We ran MACE-MPA-0 (machine-learned potential) on Ta8Nb5 (P-1, No. 2) and found that its shear modulus (Hill average) is 27.22 GPa, its Young's modulus (Hill average) is 77.81 GPa, its Poisson's ratio (Hill average) is 0.429, its longitudinal speed of sound in a polycrystal is 4.056 km/s, its transverse speed of sound in a polycrystal is 1.428 km/s and its elastic Debye temperature is 183.4 K. We ran r2SCAN-L on Ti substituting for V in V2WB6 (P6/mmm) (1 in 6) (remark: doubtful: it includes the strain energy of another functional's geometry) and found that its substitution energy is -1.15 eV. When neutral antisite cobalt on the actinium sublattice in Ac2CoSnO6 (C2/m, No. 12) (supercell of 30 atoms) is calculated with PBEsol (remark: not the ground state), the net spin moment of the cell is 13 μB and the largest spin moment on one atom is 2.639 μB. When LaZrCo10 (Pmmm, No. 47) is calculated with PBEsol, the lattice constant a is 3.929 Å, the lattice constant b is 4.807 Å and the lattice constant c is 8.380 Å.